Simulation summary

Ba7CaCd2 (space group P1)
functional: r2SCAN meta-GGA
mean distance from Ba to its 2 nearest neighbours: 3.620 Å

CaMgAsCl (space group R-3m)
functional: HSE06+D3
calculated smallest direct gap: 3.359 eV